Computed values

Compound  Symmetry  Functional  Result
Ba2InGa  Amm2  r²SCAN  PDOS(EF) of barium 5d orbitals per eV per atom of Ba 0.72; PDOS(EF) of indium 5s orbitals per eV per atom of In 0.029; PDOS(EF) of indium 5p orbitals per eV per atom of In 0.75; PDOS(EF) of gallium 4s orbitals per eV per atom of Ga 0.025; PDOS(EF) of gallium 4p orbitals per eV per atom of Ga 0.82
NaCd6F12  R-3  r²SCAN  PDOS(EF) of cadmium 4d orbitals per eV per atom of Cd 0.00; PDOS(EF) of fluorine 2p orbitals per eV per atom of F 0.015
YPd3Au3  R-3  r²SCAN  PDOS(EF) of yttrium 4d orbitals per eV per atom of Y 0.52; PDOS(EF) of palladium 4d orbitals per eV per atom of Pd 0.25; PDOS(EF) of gold 5d orbitals per eV per atom of Au 0.093
CoPd4Pt4  I4/mmm  r²SCAN  PDOS(EF) of cobalt 3d orbitals per eV per atom of Co 0.78; PDOS(EF) of palladium 4d orbitals per eV per atom of Pd 0.79; PDOS(EF) of platinum 5d orbitals per eV per atom of Pt 0.97
Y4AuInO  Cmcm  r²SCAN  PDOS(EF) of yttrium 4d orbitals per eV per atom of Y 0.39; PDOS(EF) of gold 5d orbitals per eV per atom of Au 0.041; PDOS(EF) of indium 5s orbitals per eV per atom of In 0.005; PDOS(EF) of indium 5p orbitals per eV per atom of In 0.17; PDOS(EF) of oxygen 2p orbitals per eV per atom of O 0.014
Mg4AuSn3  P4/mmm  r²SCAN  PDOS(EF) of gold 5d orbitals per eV per atom of Au 0.048; PDOS(EF) of tin 5s orbitals per eV per atom of Sn 0.072; PDOS(EF) of tin 5p orbitals per eV per atom of Sn 0.43
Pd2Ge  P4/nmm  r²SCAN  PDOS(EF) of palladium 4d orbitals per eV per atom of Pd 0.12; PDOS(EF) of germanium 4s orbitals per eV per atom of Ge 0.049; PDOS(EF) of germanium 4p orbitals per eV per atom of Ge 0.20
La2Au3Ga4Ge  P-4m2  r²SCAN  PDOS(EF) of germanium 4p orbitals per eV per atom of Ge 0.20
CaPdZn3  Cmcm  r²SCAN  PDOS(EF) of calcium 3d orbitals per eV per atom of Ca 0.50; PDOS(EF) of palladium 4d orbitals per eV per atom of Pd 0.13; PDOS(EF) of zinc 3d orbitals per eV per atom of Zn 0.007
Ca2ZnSb2  Ibam  r²SCAN+rVV10  PDOS(EF) of calcium 3d orbitals per eV per atom of Ca 0.021; PDOS(EF) of zinc 3d orbitals per eV per atom of Zn 0.002; PDOS(EF) of antimony 5s orbitals per eV per atom of Sb 0.00; PDOS(EF) of antimony 5p orbitals per eV per atom of Sb 0.073
AgHg2InS4  Cm  r²SCAN+rVV10  PDOS(EF) of silver 4d orbitals per eV per atom of Ag 0.007; PDOS(EF) of mercury 5d orbitals per eV per atom of Hg 0.00; PDOS(EF) of indium 5s orbitals per eV per atom of In 0.00; PDOS(EF) of indium 5p orbitals per eV per atom of In 0.00; PDOS(EF) of sulfur 3p orbitals per eV per atom of S 0.004
Ca2Ni3GaAs4  P-4m2  r²SCAN  PDOS(EF) of calcium 3d orbitals per eV per atom of Ca 0.16; PDOS(EF) of nickel 3d orbitals per eV per atom of Ni 0.67; PDOS(EF) of gallium 4s orbitals per eV per atom of Ga 0.18; PDOS(EF) of gallium 4p orbitals per eV per atom of Ga 0.15; PDOS(EF) of arsenic 4s orbitals per eV per atom of As 0.056; PDOS(EF) of arsenic 4p orbitals per eV per atom of As 0.33
LaRhGa2Al4  P4/mmm  r²SCAN  PDOS(EF) of lanthanum 5d orbitals per eV per atom of La 0.35; PDOS(EF) of lanthanum 4f orbitals per eV per atom of La 0.10; PDOS(EF) of rhodium 4d orbitals per eV per atom of Rh 0.21; PDOS(EF) of gallium 4s orbitals per eV per atom of Ga 0.019; PDOS(EF) of gallium 4p orbitals per eV per atom of Ga 0.20; PDOS(EF) of aluminum 3p orbitals per eV per atom of Al 0.22
MnPd7  Fm-3m  r²SCAN  PDOS(EF) of manganese 3d orbitals per eV per atom of Mn 0.085; PDOS(EF) of palladium 4d orbitals per eV per atom of Pd 1.13
Sr3Ca3Ag4  Amm2  r²SCAN  PDOS(EF) of strontium 4d orbitals per eV per atom of Sr 0.79; PDOS(EF) of calcium 3d orbitals per eV per atom of Ca 0.73; PDOS(EF) of silver 4d orbitals per eV per atom of Ag 0.032
RuPt6Zn  P4/mmm  r²SCAN  PDOS(EF) of ruthenium 4d orbitals per eV per atom of Ru 1.13; PDOS(EF) of platinum 5d orbitals per eV per atom of Pt 0.76; PDOS(EF) of zinc 3d orbitals per eV per atom of Zn 0.007
Ta4GaGe  P4/mcc  r²SCAN  PDOS(EF) of tantalum 5d orbitals per eV per atom of Ta 0.61; PDOS(EF) of gallium 4s orbitals per eV per atom of Ga 0.009; PDOS(EF) of gallium 4p orbitals per eV per atom of Ga 0.041; PDOS(EF) of germanium 4s orbitals per eV per atom of Ge 0.004; PDOS(EF) of germanium 4p orbitals per eV per atom of Ge 0.039
Zr2TiIn  C2/m  r²SCAN  PDOS(EF) of zirconium 4d orbitals per eV per atom of Zr 0.93; PDOS(EF) of titanium 3d orbitals per eV per atom of Ti 0.81; PDOS(EF) of indium 5s orbitals per eV per atom of In 0.021; PDOS(EF) of indium 5p orbitals per eV per atom of In 0.29
BaPt2Ga  R-3m  r²SCAN  PDOS(EF) of barium 5d orbitals per eV per atom of Ba 0.38; PDOS(EF) of platinum 5d orbitals per eV per atom of Pt 0.25; PDOS(EF) of gallium 4s orbitals per eV per atom of Ga 0.073; PDOS(EF) of gallium 4p orbitals per eV per atom of Ga 0.43
Ca6Mg2O  Fm-3m  r²SCAN  PDOS(EF) of calcium 3d orbitals per eV per atom of Ca 0.88; PDOS(EF) of oxygen 2p orbitals per eV per atom of O 0.023
Nb6Ru5Ir  Cm  r²SCAN  PDOS(EF) of niobium 4d orbitals per eV per atom of Nb 0.50; PDOS(EF) of ruthenium 4d orbitals per eV per atom of Ru 0.39; PDOS(EF) of iridium 5d orbitals per eV per atom of Ir 0.35
MoRhIr4  Cmmm  r²SCAN  PDOS(EF) of molybdenum 4d orbitals per eV per atom of Mo 0.61; PDOS(EF) of rhodium 4d orbitals per eV per atom of Rh 0.50; PDOS(EF) of iridium 5d orbitals per eV per atom of Ir 0.62
YbIr2Si2  I4/mmm  r²SCAN  PDOS(EF) of ytterbium 5d orbitals per eV per atom of Yb 0.30; PDOS(EF) of ytterbium 4f orbitals per eV per atom of Yb 1.87; PDOS(EF) of iridium 5d orbitals per eV per atom of Ir 0.21; PDOS(EF) of silicon 3p orbitals per eV per atom of Si 0.13
HfTi4Zn5  P4/mmm  r²SCAN  PDOS(EF) of hafnium 5d orbitals per eV per atom of Hf 0.36; PDOS(EF) of titanium 3d orbitals per eV per atom of Ti 0.44; PDOS(EF) of zinc 3d orbitals per eV per atom of Zn 0.007
Zr3Ir2PdAl3  P-62m  r²SCAN  PDOS(EF) of zirconium 4d orbitals per eV per atom of Zr 0.50; PDOS(EF) of iridium 5d orbitals per eV per atom of Ir 0.40; PDOS(EF) of palladium 4d orbitals per eV per atom of Pd 0.12; PDOS(EF) of aluminum 3p orbitals per eV per atom of Al 0.31
Ti10O13  C2/m  r²SCAN+U  PDOS(EF) of titanium 3d orbitals per eV per atom of Ti 0.18; PDOS(EF) of oxygen 2p orbitals per eV per atom of O 0.017
MgCuAgAu  F-43m  r²SCAN  PDOS(EF) of copper 3d orbitals per eV per atom of Cu 0.086; PDOS(EF) of silver 4d orbitals per eV per atom of Ag 0.034; PDOS(EF) of gold 5d orbitals per eV per atom of Au 0.056
AuTaS2  P63/mmc  r²SCAN  PDOS(EF) of gold 5d orbitals per eV per atom of Au 0.014; PDOS(EF) of tantalum 5d orbitals per eV per atom of Ta 0.23; PDOS(EF) of sulfur 3p orbitals per eV per atom of S 0.026
La4MgNi  F-43m  r²SCAN  PDOS(EF) of lanthanum 5d orbitals per eV per atom of La 1.05; PDOS(EF) of lanthanum 4f orbitals per eV per atom of La 0.096; PDOS(EF) of nickel 3d orbitals per eV per atom of Ni 0.35
Rh2Pt8Ag  C2/m  r²SCAN  PDOS(EF) of rhodium 4d orbitals per eV per atom of Rh 1.79; PDOS(EF) of platinum 5d orbitals per eV per atom of Pt 1.17; PDOS(EF) of silver 4d orbitals per eV per atom of Ag 0.19
Zr5InSn3  P63/mcm  r²SCAN  PDOS(EF) of zirconium 4d orbitals per eV per atom of Zr 0.88; PDOS(EF) of indium 5s orbitals per eV per atom of In 0.010; PDOS(EF) of indium 5p orbitals per eV per atom of In 0.37; PDOS(EF) of tin 5s orbitals per eV per atom of Sn 0.011; PDOS(EF) of tin 5p orbitals per eV per atom of Sn 0.14
MgZn2Ga2  I4/mmm  r²SCAN  PDOS(EF) of zinc 3d orbitals per eV per atom of Zn 0.011; PDOS(EF) of gallium 4s orbitals per eV per atom of Ga 0.036; PDOS(EF) of gallium 4p orbitals per eV per atom of Ga 0.40